Computed values

With DFT (r2SCAN), we obtain for Ru hopping between interstitial positions in hexagonal TiB2 (P6/mmm, No. 191) (remark: not checked against measurements) a migration barrier (within the (001) plane) of 0.34 eV and a migration barrier (in all three dimensions) of 2.00 eV.

With r2SCAN+rVV10, we obtain for a free-standing (0001) film of 4 cation layers cut from α (corundum, R-3c) Ga2O3 (indexed on a 5.0 × 5.0 × 13.4 Å cell, bare) (remark: not checked against measurements) a mean cation Bader charge in cation layer 1 (counted from the surface, mean of both faces) of 1.91 e and a mean cation Bader charge in cation layer 2 (counted from the surface, mean of both faces) of 1.97 e.